crystal  space group  case  theory  remark  result
amorphous indium-gallium oxide (3:1 In:Ga)  -  O atom (neighbours In at 2.08 Å (which has 5 O), In at 2.08 Å (5 O), In at 2.13 Å (6 O)), quenched, defect-free, sample ID 2  HSE06 ΔSCF on r²SCAN geometries  not checked against measurements; a learned potential made the glass  core-level O 1s binding-energy shift (relative to its element's mean in the defect-free film) 0.03 eV
ZnO  -  Li–vacancy defect pair (LiZn–VO), charge +1, atom: O with 1 Li at 1.87 Å and 3 Zn at 1.93 to 1.95 Å, 1.9 Å from the defect  PBEsol ΔSCF on r²SCAN geometries  such values missed their lab check  core-level O 1s binding-energy shift (relative to the perfect crystal) -0.17 eV
SiO2 on the polar planes of SiC (4H polytype)  -  O atom (bonded to 1 C at 1.47 Å and 1 Si at 1.64 Å with an angle of 115°; bonded to the added C; 0.8 Å into the amorphous SiO2 from the interface at the Si face (0001) of 4H-SiC) at interstitial C (charge 0; 1.0 Å into the amorphous SiO2 from the interface at the Si face (0001) of 4H-SiC) in a stack  HSE06 ΔSCF  atoms' shifts narrowly missed their lab check; one small model of the interface; a bond of the stack has broken  core-level O 1s binding-energy shift (relative to the same atom without the defect) -0.39 eV
c-BN  -  O–H defect pair (O_{N}–H_{i}), charge 0, atom: O with 3 B at 1.55 Å, part of the defect  r²SCAN ΔSCF  such values missed their lab check  core-level O 1s binding-energy shift (relative to O on N's site at charge +1) -1.56 eV; initial-state part of the O 1s shift (relative to O on N's site at charge +1) -1.91 eV; final-state (screening) part of the O 1s shift (relative to O on N's site at charge +1) 0.35 eV
rutile GeO2  -  Al–H defect pair (Al_{Ge}–H_{i}), charge 0, atom: O with 1 H at 0.99 Å, 1 Al at 1.99 Å and 2 Ge at 1.99 to 2.03 Å, 1.0 Å from the defect  PBEsol ΔSCF on r²SCAN geometries  such values missed their lab check  core-level O 1s binding-energy shift (relative to the perfect crystal) 1.62 eV
α-cristobalite SiO2 (101) with silanol number αOH = 4.9 nm⁻² (single silanols)  -  O atom (in a molecule with no bond to the surface; bonded to C; accepting 2 H bonds from O) of intact adsorbed tBuCOOH, surface coverage 0.61 nm⁻²  r²SCAN ΔSCF on r²SCAN+rVV10 geometries  not checked against measurements  core-level O 1s binding-energy shift (relative to O bonded to C in gaseous tBuCOOH) 0.17 eV; initial-state part of the O 1s shift (relative to O bonded to C in gaseous tBuCOOH) 1.09 eV; final-state (screening) part of the O 1s shift (relative to O bonded to C in gaseous tBuCOOH) -0.92 eV
a-In–Ga–Zn–O with cation ratio In:Ga:Zn = 2:1:3  -  O atom (neighbours Ga at 1.86 Å (which has 4 O), Zn at 2.02 Å (4 O), Zn at 2.04 Å (4 O), In at 2.20 Å (5 O)), quenched, defect-free, sample ID 2  r²SCAN ΔSCF  not checked against measurements; a learned potential made the glass  core-level O 1s binding-energy shift (relative to its element's mean in the defect-free film) 0.74 eV
a-In–Ga–Zn–O with cation ratio In:Ga:Zn = 1:1:4  -  O atom (neighbours Ga at 1.87 Å (which has 4 O), Zn at 1.98 Å (3 O), Zn at 2.01 Å (5 O), Zn at 2.15 Å (4 O); 2.55 Å from the defect) at an O vacancy holding one H (charge +1; as H on metal; the missing O was bonded to 1 In and 3 Zn; nearest metals Zn at 1.9 Å, Zn at 1.9 Å, Zn at 1.9 Å, In at 2.4 Å and Zn at 3.4 Å)  r²SCAN ΔSCF  not checked against measurements; a learned potential made the glass; without the cell's charged background, about 0.2 eV higher per unit of positive charge  core-level O 1s binding-energy shift (relative to its element's mean in the defect-free film) 0.14 eV
Hf0.5Zr0.5O2/SiO2/(001) Si heterostructure  -  O atom (bonded to 2 Si at 1.64 to 1.65 Å with an angle of 167°; 2.6 Å into the amorphous SiO2 from the Si/SiO2 interface at the channel's lower face) in a stack  HSE06 ΔSCF  atoms' shifts narrowly missed their lab check; one small model of the interface  core-level O 1s binding-energy shift (relative to the mean line inside the amorphous SiO2 on the channel's upper face) 0.18 eV
TaN(001)/amorphous HfO2/TaN(001)  -  O atom (bonded to 4 Hf at 2.12 to 2.29 Å; 4.1 Å into the amorphous HfO2 from the electrode's outer plane) in a stack  PBEsol ΔSCF on r²SCAN geometries  atoms' shifts narrowly missed their lab check; one small model of the interface; the shift's zero is unsure by a few tenths of an eV  core-level O 1s binding-energy shift (relative to the mean line 3 to 5.5 Å from the metal in the amorphous HfO2) 0.28 eV; initial-state part of the O 1s shift (relative to the mean line 3 to 5.5 Å from the metal in the amorphous HfO2) 0.32 eV; final-state (screening) part of the O 1s shift (relative to the mean line 3 to 5.5 Å from the metal in the amorphous HfO2) -0.04 eV
alpha-Al2O3  R-3c  interstitial Ru, charge -2, atom: O with 4 Al at 1.80 to 2.33 Å, 1 Ru at 2.03 Å and 2 O at 2.20 to 2.28 Å, part of the defect  r²SCAN ΔSCF  such values missed their lab check  core-level O 1s binding-energy shift (relative to the perfect crystal) -2.47 eV; initial-state part of the O 1s shift (relative to the perfect crystal) -2.06 eV; final-state (screening) part of the O 1s shift (relative to the perfect crystal) -0.41 eV
MgO  -  native O interstitial (O_{i}), charge 0, atom: O with 6 Mg at 2.05 to 2.17 Å and 1 O at 2.53 Å, 3.7 Å from the defect  r²SCAN ΔSCF  such values missed their lab check  core-level O 1s binding-energy shift (relative to the perfect crystal) -0.24 eV; initial-state part of the O 1s shift (relative to the perfect crystal) -0.23 eV; final-state (screening) part of the O 1s shift (relative to the perfect crystal) -0.01 eV
low-density amorphous InGaZnO4 (5.53 g/cm³)  -  O atom (of those within 4 Å) whose 1s level changes most at an O vacancy holding two H (charge 0)  HSE06 ΔSCF on r²SCAN geometries  not checked against measurements; a learned potential made the glass; some sites aren't minima in HSE06; some sites include a lasting rearrangement of the glass  core-level O 1s binding-energy shift (relative to its element's mean in the defect-free film, mean over 8 sites) -0.35 eV; core-level O 1s binding-energy shift (relative to its element's mean in the defect-free film, lowest of 8 sites) -0.94 eV; core-level O 1s binding-energy shift (relative to its element's mean in the defect-free film, highest of 8 sites) 0.10 eV; scatter (1σ) of the core-level O 1s binding-energy shift (over 8 sites) 0.31 eV
Al2O3 on (0001) Al0.25Ga0.75N  -  O atom (bonded to 3 Al at 1.76 to 1.86 Å; 3.2 Å from the defect's centre; 5.2 Å into the amorphous Al2O3 from the interface at the Ga face (0001) of Al0.25Ga0.75N) at an O vacancy (charge +2; 3.9 Å into the amorphous Al2O3 from the interface at the N face (000-1) of Al0.25Ga0.75N) in a stack  r²SCAN ΔSCF on HSE06 geometries  atoms' shifts narrowly missed their lab check; one small model of the interface; the glass has partly ordered; includes a wider rearrangement of the stack; atoms move off their sites  core-level O 1s binding-energy shift (relative to the same atom without the defect) 2.49 eV
a-In–Ga–Zn–O with cation ratio In:Ga:Zn = 3:1:2  -  hydroxyl's O at interstitial H (charge +1)  HSE06 ΔSCF on r²SCAN geometries  a learned potential made the glass; without the cell's charged background, about 0.2 eV higher per unit of positive charge; some sites aren't minima in HSE06; some sites include a lasting rearrangement of the glass  core-level O 1s binding-energy shift (relative to its element's mean in the defect-free film, mean over 22 sites) 1.51 eV; core-level O 1s binding-energy shift (relative to its element's mean in the defect-free film, lowest of 22 sites) 0.74 eV; core-level O 1s binding-energy shift (relative to its element's mean in the defect-free film, highest of 22 sites) 2.10 eV; core-level O 1s binding-energy shift (relative to its element's mean in the defect-free film, mean over the 3 sites where it's bonded to 2 In) 1.46 eV; core-level O 1s binding-energy shift (relative to its element's mean in the defect-free film, mean over the 7 sites where it's bonded to 2 In and 1 Zn) 1.51 eV; core-level O 1s binding-energy shift (relative to its element's mean in the defect-free film, mean over the 5 sites where it's bonded to 3 In) 1.59 eV
(2×1)-reconstructed Si(100) surface with one Si–OH and one Si–H per dimer, all Si–OH on the same side of the row  -  O atom (bonded to C and Al; accepting an H bond from O) of intact adsorbed AlMe2(OiPr), surface coverage 0.85 nm⁻²  r²SCAN ΔSCF on r²SCAN+rVV10 geometries  not checked against measurements  core-level O 1s binding-energy shift (relative to O bonded to C and Al in gaseous AlMe2(OiPr)) -1.44 eV; initial-state part of the O 1s shift (relative to O bonded to C and Al in gaseous AlMe2(OiPr)) -0.06 eV; final-state (screening) part of the O 1s shift (relative to O bonded to C and Al in gaseous AlMe2(OiPr)) -1.38 eV
amorphous HfO2/amorphous Al2O3 heterostructure  -  O atom (bonded to 1 Al at 1.78 Å and 3 Hf at 2.02 to 2.76 Å; 2.2 Å from the defect's centre; 0.5 Å into the amorphous HfO2 from the interface) at an O vacancy (charge 0; 1.7 Å into the amorphous HfO2 from the interface) in a stack  PBEsol ΔSCF on HSE06 geometries  atoms' shifts narrowly missed their lab check; one small model of the interface  core-level O 1s binding-energy shift (relative to the mean line inside the amorphous HfO2 without the defect) 0.57 eV; initial-state part of the O 1s shift (relative to the mean line inside the amorphous HfO2 without the defect) 0.38 eV; final-state (screening) part of the O 1s shift (relative to the mean line inside the amorphous HfO2 without the defect) 0.19 eV
amorphous HfO2 between TiN(001) electrodes with 5.2 more O per nm²  -  O atom (bonded to 3 Hf at 2.08 to 2.21 Å; 2.0 Å from the defect's centre; 5.0 Å into the amorphous HfO2 from the electrode's outer plane) at an O vacancy (4.2 Å into the amorphous HfO2 from the electrode's outer plane) in a stack  LAK ΔSCF on r²SCAN geometries  atoms' shifts narrowly missed their lab check; one small model of the interface; the stack has a lower, rebuilt form; includes a wider rearrangement of the stack; the shift's zero is unsure by a few tenths of an eV  core-level O 1s binding-energy shift (relative to the mean line 3 to 5.5 Å from the metal in the amorphous HfO2 without the defect) 0.16 eV
amorphous indium-zinc oxide (1:3 In:Zn)  -  O atom (of a hydroxyl; neighbours Zn at 1.96 Å (which has 4 O), In at 2.08 Å (5 O); H at 0.976 Å; 0.98 Å from the defect) at interstitial H (charge -1; as a hydroxyl; nearest metals Zn at 2.4 Å, Zn at 2.4 Å, In at 2.5 Å, In at 2.6 Å and Zn at 3.4 Å)  r²SCAN ΔSCF  a learned potential made the glass; it may ionize in a larger cell; metals trap two of the electrons, and in HSE06 such forms are almost never as stable as charge +1; without the cell's charged background, about 0.2 eV higher per unit of positive charge  core-level O 1s binding-energy shift (relative to its element's mean in the defect-free film) 0.80 eV
pristine (0001) facet of β-phase Si3N4  -  O atom (in OH; bonded to H, and to Si of the surface; donating an H bond to N) of reacted H2O (split into OH (on Si) and H (on N)), surface coverage 0.67 nm⁻²  PBEsol ΔSCF on r²SCAN+rVV10 geometries  not checked against measurements; the surface is metastable, as it has a lower form; other products may be lower  core-level O 1s binding-energy shift (relative to O bonded to 2 H in gaseous H2O) -2.82 eV
amorphous gallium-zinc oxide (5:1 Ga:Zn)  -  O atom (neighbours Ga at 1.84 Å (which has 5 O), Zn at 1.87 Å (4 O), Ga at 1.87 Å (5 O); 2.74 Å from the defect) at an O vacancy holding one H (charge +1; as H on metal; the missing O was bonded to 3 Ga; nearest metals Ga at 1.8 Å, Ga at 2.0 Å, Ga at 2.0 Å, Zn at 3.2 Å and Ga at 3.4 Å)  HSE06 ΔSCF on r²SCAN geometries  not checked against measurements; a learned potential made the glass; includes a lasting rearrangement of the glass; without the cell's charged background, about 0.2 eV higher per unit of positive charge  core-level O 1s binding-energy shift (relative to its element's mean in the defect-free film) -0.82 eV
amorphous In-Ga-Zn oxide (In:Ga:Zn = 1:3:2)  -  O atom (neighbours Ga at 1.86 Å (which has 3 O), Zn at 2.08 Å (4 O), In at 2.29 Å (6 O), In at 2.47 Å (6 O); 2.44 Å from the defect) at an O vacancy holding one H (charge +1; as H on metal; the missing O was bonded to 1 In and 3 Ga; nearest metals Ga at 1.6 Å, Ga at 2.3 Å, In at 2.4 Å, Ga at 2.5 Å and Ga at 3.1 Å)  LAK ΔSCF on r²SCAN geometries  not checked against measurements; a learned potential made the glass; without the cell's charged background, about 0.2 eV higher per unit of positive charge  core-level O 1s binding-energy shift (relative to its element's mean in the defect-free film) -0.09 eV
Si0.5Ge0.5(001)/SiO2 heterostructure with the Si0.5Ge0.5 epitaxially strained to Si  -  O atom (bonded to 2 Si at 1.62 to 1.65 Å with an angle of 134°; 3.0 Å from the defect's centre; 1.4 Å into the amorphous SiO2 from the interface) at a Si dangling bond (backed by two Si and one Ge, a centre of the Pb family) with B in place of the Si (charge 0; 1.2 Å into the Si0.5Ge0.5 from the interface) in a stack  r²SCAN ΔSCF on HSE06 geometries  atoms' shifts narrowly missed their lab check; one small model of the interface; the alloy is an ordered stand-in  core-level O 1s binding-energy shift (relative to the same atom without the defect) -0.04 eV
Si(001)–SiO2 interface  -  O atom (bonded to 1 P at 1.61 Å and 1 Si at 1.62 Å with an angle of 143°; bonded to the added P; 4.2 Å into the amorphous SiO2 from the interface) at a Si dangling bond (backed by three O) with P in place of the Si (charge 0; 3.1 Å into the amorphous SiO2 from the interface) in a stack  PBEsol ΔSCF on HSE06 geometries  atoms' shifts narrowly missed their lab check; one small model of the interface  core-level O 1s binding-energy shift (relative to the same atom without the defect) 0.08 eV; initial-state part of the O 1s shift (relative to the same atom without the defect) 0.35 eV; final-state (screening) part of the O 1s shift (relative to the same atom without the defect) -0.27 eV
TiN(111) with a complete O monolayer at the would-be N positions and 1/3 ML of H bound to O  -  O atom (in HO2; bonded to O, and to Ti of the surface) of reacted O2 (turned into HO2 (with H from the slab, on Ti)), surface coverage 1.08 nm⁻²  PBEsol ΔSCF on r²SCAN+rVV10 geometries  not checked against measurements; an idealized termination; other products may be lower  core-level O 1s binding-energy shift (relative to O bonded to 2 H in gaseous H2O, after adding the adsorbate-free surface's work function) -4.59 eV
HfZrO4  Pc, no. 7  Si–H defect pair (Si_{Hf}–H_{i}), polar orthorhombic phase, Hf and Zr in alternate (001) planes, charge +1, atom: O with 1 Hf at 2.01 Å and 2 Zr at 2.03 to 2.13 Å, 1.9 Å from the defect  r²SCAN ΔSCF  such values missed their lab check  core-level O 1s binding-energy shift (relative to the same site in the perfect crystal) -0.37 eV; core-level O 1s binding-energy shift (relative to the mean over O's sites in the perfect crystal) -0.14 eV; initial-state part of the O 1s shift (relative to the same site in the perfect crystal) -0.40 eV; final-state (screening) part of the O 1s shift (relative to the same site in the perfect crystal) 0.03 eV
monoclinic HfO2  P21/c  interstitial H next to interstitial H, charge 0, atom: O with 3 Hf at 2.03 to 2.17 Å, 1.9 Å from the defect  HSE06 ΔSCF on r²SCAN geometries  such values missed their lab check  core-level O 1s binding-energy shift (relative to the same site in the perfect crystal) -0.14 eV; core-level O 1s binding-energy shift (relative to the mean over O's sites in the perfect crystal) -0.40 eV
amorphous indium-gallium oxide (1:5 In:Ga)  -  O atom (neighbours Ga at 1.81 Å (which has 4 O), Ga at 1.97 Å (5 O), In at 2.10 Å (5 O); 2.43 Å from the defect) at interstitial H (charge -1; as H on metal; nearest metals Ga at 1.5 Å, Ga at 2.5 Å, In at 2.5 Å, Ga at 3.0 Å and Ga at 3.2 Å)  HSE06 ΔSCF on r²SCAN geometries  not checked against measurements; a learned potential made the glass; usually not the lowest form at this charge; includes a lasting rearrangement of the glass; without the cell's charged background, about 0.2 eV higher per unit of positive charge  core-level O 1s binding-energy shift (relative to its element's mean in the defect-free film) -0.66 eV
Cu2O  Pn-3m  vacancy of Cu next to interstitial H, charge 0, atom: O with 3 Cu at 1.85 Å, 1.3 Å from the defect  HSE06 ΔSCF on r²SCAN geometries  such values missed their lab check  core-level O 1s binding-energy shift (relative to the perfect crystal) -0.75 eV
sinoite (Si2N2O)  -  B–H defect pair (B_{Si}–H_{i}), charge 0, atom: O with 1 H at 0.96 Å and 1 Si at 1.64 Å, 1.0 Å from the defect  HSE06 ΔSCF on r²SCAN geometries  such values missed their lab check  core-level O 1s binding-energy shift (relative to the perfect crystal) 0.55 eV
amorphous Al2O3 capacitor with Mo(110) electrodes and 6.2 excess O atoms per nm²  -  O atom (bonded to 2 Al at 1.86 to 1.91 Å and 2 Mo at 2.10 to 2.37 Å; 1.7 Å into the amorphous Al2O3 from the electrode's outer plane) in a stack  PBEsol ΔSCF on r²SCAN geometries  atoms' shifts narrowly missed their lab check; one small model of the interface; the stack has a lower, rebuilt form; the shift's zero is unsure by a few tenths of an eV  core-level O 1s binding-energy shift (relative to the mean line 3 to 5.5 Å from the metal in the amorphous Al2O3) -1.02 eV; initial-state part of the O 1s shift (relative to the mean line 3 to 5.5 Å from the metal in the amorphous Al2O3) 0.25 eV; final-state (screening) part of the O 1s shift (relative to the mean line 3 to 5.5 Å from the metal in the amorphous Al2O3) -1.27 eV
amorphous Al2O3/amorphous InGaZn4O7 heterostructure  -  O atom (bonded to 1 H at 0.96 Å, 2 Zn at 1.96 to 2.09 Å and 1 In at 2.22 Å; bonded to the added H; 2.9 Å into the amorphous InGaZn4O7 from the interface) at Si on Zn's site with added H (charge +3; 2.3 Å into the amorphous InGaZn4O7 from the interface) in a stack  HSE06 ΔSCF  atoms' shifts narrowly missed their lab check; one small model of the interface; includes a wider rearrangement of the stack  core-level O 1s binding-energy shift (relative to the same atom without the defect) 2.85 eV